At the DFT (r2SCAN) level, Ba3PBr3 in #10 shows a formation enthalpy of -2.12 eV atom⁻¹. At the r2SCAN+U+rVV10 level, LiNiWCl6 in #17 shows a formation enthalpy of -1.18 eV atom⁻¹. At the DFT (r2SCAN) level, LiMo5As4 in #82 shows a formation enthalpy of -0.33 eV atom⁻¹. At the HSE06+D3 level, BiB3S6 in #146 shows a formation enthalpy of -0.39 eV atom⁻¹. According to DFT (r2SCAN), BaAl2SiO6 in #1 has a formation enthalpy of -3.21 eV atom⁻¹. According to DFT (r2SCAN), strontium hexafluorozirconate in #67 has a formation enthalpy of -4.16 eV atom⁻¹. According to r2SCAN+U, YNiMn2O6 in #7 has a formation enthalpy of -2.27 eV atom⁻¹. At the DFT (r2SCAN) level, Fe5O5(OH)3 in #8 shows a formation enthalpy of -1.40 eV atom⁻¹.